compound & method & W_sep [J/m2] & minimum distance across the interface d_min [Å] & interface dipole [eV] \\
\hline
cubic PbTe(100) covered by hexagonal BN(0001) & r2SCAN+rVV10 & 0.331 & 3.64 & -0.283 \\